First-principles data

| Compound | Case | Theory | Remark | Number of contacts from film N to electrode V, normalized by interface area [per nm²] | Minimum distance between N in the film and V in the electrode [Å] | ⟨d⟩ of N(film)–V(electrode) contacts [Å] | Number of contacts from film Al to electrode V, normalized by interface area [per nm²] | Minimum distance between Al in the film and V in the electrode [Å] | ⟨d⟩ of Al(film)–V(electrode) contacts [Å] |
|---|---|---|---|---|---|---|---|---|---|
| wurtzite Al$_{0.67}$Sc$_{0.33}$N(0001) film sandwiched between two V(001) electrodes under short-circuit boundary conditions | 8 cation planes thick, ordered alloy with zigzag chains of the rarer cation, bcc V strained to fit the film, single domain, at the interface that the polarization points away from | r2SCAN+rVV10 | not checked against measurements; the electrode is strained by up to 5.4%; an interface reacted | 26.5 | 1.91 | 2.05 | 20.5 | 2.62 | 2.94 |